Computed values

## CuCoGaO4 (Imma)
r2SCAN+U results
rms displacement at 298 K (Cu, a): 0.059 Å
rms displacement at 298 K (Cu, b): 0.061 Å
rms displacement at 298 K (Cu, c): 0.059 Å
rms displacement at 298 K (Co, a): 0.068 Å
rms displacement at 298 K (Co, b): 0.069 Å
rms displacement at 298 K (Co, c): 0.065 Å

## SrYCuSe3 (Cmcm), holes
r2SCAN + SOC results
highest power factor over relaxation time (300 K): 6.1 ×10¹⁰ W/(m K² s)
highest power factor over relaxation time (600 K): 18 ×10¹⁰ W/(m K² s)
highest power factor over relaxation time (900 K): 29 ×10¹⁰ W/(m K² s)

## AlMoF6 (Fm-3m)
r2SCAN+U results
remark: has imaginary modes
most imaginary phonon frequency: -67 cm-1
highest phonon frequency: 750 cm-1
highest longitudinal phonon frequency at gamma: 744 cm-1

## Al2HfO5 (Cmcm)
r²SCAN results
strongest infrared line: 558 cm-1
strongest infrared line's intensity: 1805 km/mol
total infrared intensity: 6999 km/mol
highest polar longitudinal frequency: 932 cm-1